formula  space group  functional  spin moment of La [μB]
dhcp La  P63/mmc  revTPSS  0.00